{"compound": "TiTaNb3", "space_group": "C2/m, #12", "method": "DFT (r2SCAN)", "imaginary part of the interband dielectric function at 3 eV": 17, "imaginary part of the interband dielectric function at 5 eV": 18}
{"compound": "NaYCoWO6", "space_group": "P21, #4", "method": "r2SCAN+U", "W–O nearest-neighbor distance [angstrom]": 1.82, "Co–O nearest-neighbor distance [angstrom]": 2.08, "Y–O nearest-neighbor distance [angstrom]": 2.25, "Na–O nearest-neighbor distance [angstrom]": 2.30}
{"compound": "Na3FeRh2O6", "space_group": "C2/m, #12", "method": "hybrid DFT (HSE06)", "max. abs. magnetic moment per Fe atom (within atomic spheres) [Bohr magnetons]": 4.06, "max. abs. magnetic moment per O atom (within atomic spheres) [Bohr magnetons]": 0.11}
{"compound": "Ni2In-type strontium dihydride", "method": "DFT (r2SCAN)", "electron DOS effective mass [m0]": 1.1, "300 K effective density of conduction-band states N_C [cm^-3]": 3e+19, "energy separation to the next conduction band [eV]": 0.00, "effective mass of a hole (m*_h) [m0]": 0.35, "effective hole mass for density of states calculations [m0]": 0.62, "valence-band effective DOS at 300 K [cm^-3]": 1.2e+19}
{"compound": "Rb4CuCo2O7", "space_group": "P-1", "method": "r2SCAN+U shifted to the HSE06 gap", "n_∞": 1.82, "high-frequency dielectric constant ε_∞": 3.32, "refractive index at 589 nm": 1.90, "Δn(λ → ∞)": 0.236, "optical anisotropy Δn (589 nm)": 0.304, "constringence": 12}
{"compound": "TiCo4Zn", "space_group": "F-43m, #216", "method": "DFT (r2SCAN)", "CIELAB lightness L*": 82, "redness (a*)": 2, "b* (CIELAB color)": 2, "CIELAB chroma": 3}
{"compound": "MnSbO2(PO4)", "space_group": "Pbcn, #60", "method": "r2SCAN+U", "theoretical minimum direct band gap [eV]": 2.29, "theoretical band gap including spin-orbit coupling [eV]": 2.23}
{"compound": "ordered Ga0.7Al0.3", "space_group": "C2/m, #12", "method": "DFT (r2SCAN)", "atomic volume [Å^3/atom]": 17.1}
{"compound": "Rb2NaLiS2", "space_group": "Ibam, #72", "method": "r2SCAN+rVV10", "ΔE_hull [meV per atom]": 11, "E_coh per atom [eV atom⁻¹]": 3.10, "crystal density [g/cm^3]": 2.91}
{"compound": "Na2CuNiF7", "space_group": "Imma", "method": "r2SCAN+U", "m(Cu) [Bohr magnetons]": 1.18, "m(Ni) [Bohr magnetons]": -1.65}
{"compound": "Rb3NaU2Se6", "space_group": "C2/m", "method": "r2SCAN+rVV10", "DOS at the Fermi level [per eV per atom]": 0.18}
{"compound": "VPt6Au", "space_group": "P4/mmm, #123", "method": "DFT (r2SCAN)", "shear modulus G [GPa]": 76.3, "Young's modulus of elasticity [GPa]": 207, "Poisson's ratio ν": 0.36, "crystal density [g/cm^3]": 19.3, "bulk modulus (K) [GPa]": 244, "universal anisotropy": 0.26}